Formula & Symmetry & System & Functional & Remark & net magnetic moment μ [μB/atom] \\
\hline
MnPt3O8 & R-3m & sheet, 2 layers & hybrid DFT (HSE06) & not the ground state & 0.25 \\
K1 Pr1 Te2(11$\bar{2}$0) surface & No. 166 & 4.6 Å film & DFT-PBEsol & - & 0.50 \\
Br4 Co1 Cu2 & No. 121 & - & DFT (r2SCAN) & - & 0.43 \\
Ga2 Mn2 Si1 & - & (0001) slab, about 10 Å thick (on the ordered crystal's own axes), with Pb for the outermost Ga & SOGGA & - & 0.61 \\